| formula | space group | case | theory | atomic volume [A^3/atom] |
|---|---|---|---|---|
| InGa2B2As5 | R3m | - | HSE12s | 20 |
| CaNiAuSi2 | I-4m2 | - | r2SCAN | 17 |
| RbKLi2Te2 | P4mm | - | GAM | 34 |
| Pb2SnSTe2 | P3m1 | -1.6% biaxial strain in the (0001) plane | r2SCAN | 31 |
| TaNbNi6 | Cmmm | - | PET-OMAD-S (machine-learned potential) | 12 |
| Sc2Zr2FeRuCo2 | I4mm | - | r2SCAN | 16 |
| Sn3P4 | P-43m | - | LDA | 23 |
| CsLaS2 | R3m | - | PBEsol | 32 |
| SrYZn2Ga2 | P-3m1 | - | HSE06 | 23 |
| InGa5NPSb4 | Pmm2 | - | HSE06 | 25 |
| SrPtGe3 | I4mm | +2.4% uniaxial strain along [001] | PBEsol | 20 |
| Ti2MoZr6N3 | C2/m | - | SOGGA11 | 17 |